{"compound": "gas-phase reaction SiH2Me2 → SiHMe + CH4", "method": "ωB97M(2)//PBE0-D3(BJ)", "remark": "the same calculation in ωB97M-V missed its lab check", "HTS − H_reactants at 298 K, single step [kJ mol⁻¹]": 316.1}
{"compound": "the gas-phase reaction SiH2(NHtBu)2 → Si(NHtBu)2 + H2", "method": "ωB97M-V//PBE0-D3(BJ)", "remark": "this method missed its lab check", "HTS − H_reactants at 298 K, single step [kJ mol⁻¹]": 292.6, "single-step Gibbs free energy barrier at 298 K and 1 bar [kJ mol⁻¹]": 293, "single-step Gibbs free energy barrier at 500 K and 1 bar [kJ mol⁻¹]": 293, "single-step Gibbs free energy barrier at 700 K and 1 bar [kJ mol⁻¹]": 293}
{"compound": "gas-phase reaction TaCl4(NHiPr) → TaCl4(NH2) + propene", "method": "r²SCAN-D4//PBE0-D3(BJ)", "remark": "not checked against measurements", "HTS − H_reactants at 298 K, single step [kJ mol⁻¹]": 226.6}
{"compound": "gas-phase protolysis Ir(MeCp)(chd) + HCl → Ir(chd)Cl + MeCpH", "system": "MeCpH: 1-methylcyclopentadiene, chd: 1,3-cyclohexadiene", "method": "PW6B95-D3(BJ)//ωB97X-D3(BJ)", "remark": "the same calculation in ωB97M-V missed its lab check on activation energies", "ΔH‡ (298 K, singlet path, vs. separated reactants) [kJ mol⁻¹]": 109.2}
{"compound": "gas-phase formation of In(HCOO)F2 and HF from InF3 and HCOOH by protonolysis", "method": "PW6B95-D3(BJ)//ωB97X-D3(BJ)", "remark": "the same calculation in ωB97M-V missed its lab check on activation energies; the saddle lies below the separated products", "ΔH‡ (298 K, singlet path, vs. separated reactants) [kJ mol⁻¹]": -88.4}
{"compound": "gas-phase reaction Ir(MeCp)(chd) → IrH(chd) + cyclo[C(CH2)CHCHCHCH]", "system": "chd: 1,3-cyclohexadiene", "method": "r²SCAN+rVV10//PBE0-D3(BJ)", "remark": "the same calculation in ωB97M-V missed its lab check on main-group barriers; the saddle lies below the separated products; a bond opens before this saddle, over an unknown barrier", "transition-state enthalpy relative to reactants at 298 K, one step [kJ mol⁻¹]": 180.5}
{"compound": "the gas-phase reaction TaCl4(NHiPr) → TaHCl4 + HN=CMe2", "method": "PBE0-D3(BJ)", "remark": "not checked against measurements; the saddle lies below the separated products", "HTS − H_reactants at 298 K, single step [kJ mol⁻¹]": 153.8, "single-step entropy of the transition state relative to the reactants at 298 K and 1 bar [J/(mol K)]": -11}
{"compound": "abstraction reaction MoO2Cl2 + SiCl3 → MoO2Cl + SiCl4 in the gas phase", "method": "PBE0-D3(BJ)//ωB97X-D3(BJ)", "remark": "the same calculation in ωB97M-V missed its lab check on activation energies", "enthalpy of activation at 298 K (doublet pathway, from separated reactants) [kJ mol⁻¹]": -9.7}